| Crystal | Symmetry | System | Method | Result |
|---|---|---|---|---|
| NbAu2 | P6/mmm | Mn substituting for Au, 1 in 18 | r2SCAN | a-axis length 4.654 Å; cell length c 2.743 Å; mean dopant–neighbour distance over the 11 closest atoms 2.854 Å; relative change in mean atomic volume -0.366 % |
| Au<sub>5</sub>Ag intermetallic | P-6m2 | Zn-for-Ag substitution, 1 out of 4 | r2SCAN | a-axis length 2.897 Å; cell length c 14.37 Å; mean dopant–neighbour distance over the 12 closest atoms 2.865 Å; relative change in mean atomic volume -0.876 % |
| Rh<sub>2</sub>Co<sub>5</sub> intermetallic | R-3m | - | PBEsol | a-axis length 2.558 Å; cell length c 42.90 Å; theoretical density 10.26 g cm⁻³; mean NN distance 2.466 Å; minimum nearest-neighbour distance 2.417 Å |
| nickel orthovanadate | Cmce | Co-for-vanadium substitution, 1 out of 4 | r2SCAN | a-axis length 5.855 Å; b-axis lattice constant 11.33 Å; cell length c 8.197 Å; mean dopant–neighbour distance over the 4 closest atoms 1.829 Å; relative change in mean atomic volume -0.726 % |
| Cu2ZnSnS4 | I-4 | Pb substituting for Zn, 1 in 4 | r2SCAN | a-axis length 5.467 Å; cell length c 11.04 Å; mean dopant–neighbour distance over the 4 closest atoms 2.753 Å; relative change in mean atomic volume 3.987 % |
| ordered Hf<sub>0.375</sub>Ti<sub>0.625</sub>Si | Pm | Al-for-Si substitution (site 7 of 8), 6.25% Al doping | r2SCAN | a-axis length 6.677 Å; b-axis lattice constant 3.690 Å; cell length c 10.21 Å; mean dopant–neighbour distance over the 9 closest atoms 2.669 Å; relative change in mean atomic volume 0.794 % |
| GeRhTe<sub>3</sub> | - | nanosheet | r2SCAN | a-axis length 6.817 Å; height difference Δz between the highest and lowest atoms 3.251 Å |
| Ta<sub>10</sub>Ga<sub>6</sub>C (tantalum gallium carbide) | P-31m | - | r2SCAN | a-axis length 7.685 Å; cell length c 5.253 Å |
| FeIr4Co3 | I4/mmm | - | r2SCAN | a-axis length 3.803 Å; cell length c 14.19 Å |
| Pb<sub>8</sub>Sn<sub>2</sub>Se<sub>5</sub>Te<sub>5</sub> | P1 | Cl-for-Se substitution (site 3 of 5), 1 out of 10 | PBEsol | a-axis length 4.458 Å; b-axis lattice constant 7.621 Å; cell length c 18.11 Å; mean dopant–neighbour distance over the 6 closest atoms 3.157 Å; relative change in mean atomic volume 0.290 % |
| NbCuAl2 | P4/mmm | Co substituting for Cu, 1 in 8 | r2SCAN | a-axis length 3.952 Å; cell length c 3.776 Å; mean dopant–neighbour distance over the 12 closest atoms 2.739 Å; relative change in mean atomic volume -0.123 % |
| FrRbSb<sub>3</sub> (francium rubidium antimonide) | Fmmm | P-for-Sb substitution (site 1 of 2), 1 out of 18 | r2SCAN | a-axis length 9.515 Å; b-axis lattice constant 11.20 Å; cell length c 17.80 Å; mean dopant–neighbour distance over the 2 closest atoms 2.486 Å; relative change in mean atomic volume -1.674 % |
| BaCaZnSe<sub>3</sub> (barium calcium zinc selenide) | Cmcm | La-for-Ba substitution, 1 out of 6 | r2SCAN | a-axis length 4.260 Å; b-axis lattice constant 13.90 Å; cell length c 10.99 Å; mean dopant–neighbour distance over the 6 closest atoms 3.178 Å; relative change in mean atomic volume -1.739 % |
| VCoAs (vanadium cobalt arsenide) | Pnma | Ti-for-vanadium substitution, 1 out of 8 | PBEsol | a-axis length 5.945 Å; b-axis lattice constant 3.660 Å; cell length c 6.856 Å; mean dopant–neighbour distance over the 15 closest atoms 2.799 Å; relative change in mean atomic volume 0.708 % |
| ordered Rb<sub>2</sub>S<sub>0.5</sub>Se<sub>0.5</sub> | P4/mmm | - | HSE06 | a-axis length 5.599 Å; cell length c 7.934 Å |
| spinel nickel germanate | - | In-for-Ni substitution, 1 out of 8 | r2SCAN | a-axis length 8.325 Å; mean dopant–neighbour distance over the 6 closest atoms 2.147 Å; relative change in mean atomic volume 3.792 % |